Task: estimate the r2SCAN result for the Sr-Cu-Zn-Ga compound Sr2Cu4Zn3Ga [P-4m2].
Answer: absorption cross section per unit volume of a small sphere in water from 400 to 700 nm 25 μm²/μm³ and absorption cross section per unit volume of a small sphere in water from 700 to 1350 nm 3.3 μm²/μm³

Q: What does r2SCAN give for Th2SbN2 [I4/mmm]?
A: The absorption cross section per unit volume of a small sphere in water from 400 to 700 nm is 4.3 μm²/μm³ and the absorption cross section per unit volume of a small sphere in water from 700 to 1350 nm is 18 μm²/μm³.